At the r2SCAN meta-GGA level, Ni₅Ga₃Ge₂ (Cmcm) shows a Bader volume averaged over Ni sites of 11.7 Å3, a Bader volume averaged over Ga sites of 13.3 Å3 and a Bader volume averaged over Ge sites of 14.7 Å3.

According to r2SCAN meta-GGA, MgPt₂B (P6₂22) has a CIE L* of 75, a color coordinate a* of 4, a b* value of 0.00 and a C* value in CIELAB color space of 4.